With DFT (PBEsol), we obtain for ordered In₀.₂₅Al₀.₇₅N (R3m, rhombohedral) (under biaxial strain of +1.2% in the (0001) plane) an energy relative to the unstrained cell of 3.866 meV/atom and a mean in-plane stress, positive in tension of 4.573 GPa. Calculations on beta-plumbic oxide (P4₂/mnm, tetragonal) (under uniaxial strain of -0.75% in the [100] direction) with DFT-LDA yield an energy relative to the unstrained cell of 0.098 meV/atom and a uniaxial stress, positive in tension of -0.315 GPa. Calculations on HP3-silicon(IV) sulfide (under uniaxial strain of -3% in the [001] direction) with PET-MAD-S 1.6 (machine-learned potential) yield an energy relative to the unstrained cell of 1.617 meV/atom and a uniaxial stress, positive in tension of -0.747 GPa. With r2SCAN+SOC, we obtain for Al3B3As4Sb2 (P3m1) (-0.75% biaxial strain in the (0001) plane) an energy relative to the unstrained cell of 1.289 meV/atom and a mean in-plane stress, positive in tension of -1.399 GPa.